monoclinic HfO2, F_O–Vac_O, first O site 4-coordinate by Hf, mean 2.20 Å, second O site 3-coordinate by Hf, mean 2.08 Å, spin-only moments 1 μB (charge +2) and 0 μB (charge +1), charge +2 in a higher-lying local minimum
functional: HISS
remark: the pair isn't bound at some charges; such values missed their lab check
ΔE_rel at q = +2, initial geometry q = +1: 1.06 eV
Huang–Rhys factor for lattice relaxation after the charge-state change +1 → +2, evaluated in charge state +2: 32
effective phonon energy at charge +2, +2/+1 configuration coordinate: 27 meV
ΔE_rel at q = +1, initial geometry q = +2: 1.06 eV
Huang–Rhys factor for lattice relaxation after the charge-state change +2 → +1, evaluated in charge state +1: 31
effective phonon energy at charge +1, +2/+1 configuration coordinate: 28 meV

alpha-GaN, Rh_Ga, total magnetic moment 1 μB for q = +1 and 2 μB for q = 0
functional: hybrid DFT (HSE06)
remark: such values missed their lab check
ΔE_rel at q = +1, initial geometry q = 0: 0.58 eV
Huang–Rhys factor for lattice relaxation after the charge-state change 0 → +1, evaluated in charge state +1: 12
effective phonon energy at charge +1, +1/0 configuration coordinate: 43 meV
ΔE_rel at q = 0, initial geometry q = +1: 0.63 eV
Huang–Rhys factor for lattice relaxation after the charge-state change +1 → 0, evaluated in charge state 0: 13
effective phonon energy at charge 0, +1/0 configuration coordinate: 44 meV

Si-I, Zn_Si, total magnetic moment 1 μB for q = -1 and 0 μB for q = -2
functional: DFT (r2SCAN)
remark: this level is far from its measurements; such values missed their lab check
ΔE_rel at q = -1, initial geometry q = -2: 0.04 eV
Huang–Rhys factor for lattice relaxation after the charge-state change -2 → -1, evaluated in charge state -1: 2.0
effective phonon energy at charge -1, -1/-2 configuration coordinate: 21 meV
ΔE_rel at q = -2, initial geometry q = -1: 0.07 eV
Huang–Rhys factor for lattice relaxation after the charge-state change -1 → -2, evaluated in charge state -2: 2.6
effective phonon energy at charge -2, -1/-2 configuration coordinate: 25 meV

beta-Si3N4, Sb_N, at the N site with 3 Si neighbors (average distance 1.74 Å), spin moment 1 μB in the -1 charge state and 0 μB in the -2 charge state, with the -2 charge state in a metastable structure
functional: DFT (r2SCAN)
remark: it has rearranged away from the named sites; one charge is never the lowest (negative U); such values missed their lab check
ΔE_rel at q = -1, initial geometry q = -2: 1.59 eV
Huang–Rhys factor for lattice relaxation after the charge-state change -2 → -1, evaluated in charge state -1: 29
effective phonon energy at charge -1, -1/-2 configuration coordinate: 51 meV
ΔE_rel at q = -2, initial geometry q = -1: 1.35 eV
Huang–Rhys factor for lattice relaxation after the charge-state change -1 → -2, evaluated in charge state -2: 21
effective phonon energy at charge -2, -1/-2 configuration coordinate: 59 meV

α-quartz SiO2 (P3221), As on Si's site next to interstitial H, net spin 1 μB at charge +1 and 0 μB at charge 0, in a metastable form at charge 0
functional: DD-r2SCAN
remark: one charge is never the lowest (negative U); such values missed their lab check
ΔE_rel at q = +1, initial geometry q = 0: 1.75 eV
Huang–Rhys factor for lattice relaxation after the charge-state change 0 → +1, evaluated in charge state +1: 60
effective phonon energy at charge +1, +1/0 configuration coordinate: 25 meV
ΔE_rel at q = 0, initial geometry q = +1: 2.10 eV
Huang–Rhys factor for lattice relaxation after the charge-state change +1 → 0, evaluated in charge state 0: 81
effective phonon energy at charge 0, +1/0 configuration coordinate: 23 meV

4H-SiC, F_C–Vac_Si, hexagonal C site plus cubic (k) Si site, M(q = 0) = 1 μ_B, M(q = -1) = 0 μ_B
functional: HISS
remark: such values missed their lab check
ΔE_rel at q = 0, initial geometry q = -1: 0.45 eV
Huang–Rhys factor for lattice relaxation after the charge-state change -1 → 0, evaluated in charge state 0: 6.1
effective phonon energy at charge 0, 0/-1 configuration coordinate: 68 meV
ΔE_rel at q = -1, initial geometry q = 0: 0.47 eV
Huang–Rhys factor for lattice relaxation after the charge-state change 0 → -1, evaluated in charge state -1: 6.1
effective phonon energy at charge -1, 0/-1 configuration coordinate: 72 meV